Calculated properties

La5ScSb3 (I4/mmm) by DFT (r2SCAN) -> net moment 0.2 μB/atom
gold chloride (AuCl) (I4_1/amd) by hybrid DFT (HSE06) -> net moment 0.0 μB/atom
thallium zinc gallium oxide (TlZn3GaO6) (R3m) by r2SCAN+rVV10 -> net moment 0.0 μB/atom
lanthanum magnesium iron hydride (LaMgFeH5) (Imm2) by DFT (r2SCAN) -> net moment 0.0 μB/atom
intermetallic UAuAl (Pnma) by DFT (r2SCAN) -> net moment 0.0 μB/atom
strontium silver iodide (Sr2Ag2I) (P-6m2) by DFT (r2SCAN) -> net moment 0.0 μB/atom
KMgAlP2 (I-4m2) by LAK -> net moment 0.0 μB/atom
lithium tungsten bromide (LiWBr5) (C2/m) by r2SCAN+rVV10 -> net moment 0.0 μB/atom
lithium bismuth chloride (LiBiCl4) (I4_1/a) by DFT (r2SCAN) -> net moment 0.0 μB/atom
Li5NCl2 (Immm) by DFT (r2SCAN) -> net moment 0.0 μB/atom
Hf2N2S (P-3m1) by DFT (r2SCAN) -> net moment 0.0 μB/atom
alpha-NaOH (Cmcm) by DFT (PBE) -> net moment 0.0 μB/atom
TiSnS3 (P-31m) by r2SCAN+rVV10 -> net moment 0.0 μB/atom
double perovskite NiMnIn2O6 by r2SCAN+U -> net moment 0.5 μB/atom
tungsten chloride (WCl4) (Ccc2) by r2SCAN+U+rVV10 -> net moment 0.4 μB/atom
Na5TaO5 (C2/c) by r2SCAN+rVV10 -> net moment 0.0 μB/atom